crystal  symmetry  system  functional  remark  Cu 2p core-level binding energy shift relative to substitutional Cu on the Hf site in charge state -3 [eV]
monoclinic hafnia  P2<sub>1</sub>/c  complex formed by a calcium atom occupying a hafnium lattice site and interstitial copper, charge -1, atom: Cu with 4 O at 1.88 to 2.37 Å, 3 Hf at 2.63 to 2.84 Å and 1 Ca at 2.68 Å, part of the defect  PBEsol ΔSCF on r2SCAN geometries  such values missed their lab check, which had only other elements  2.58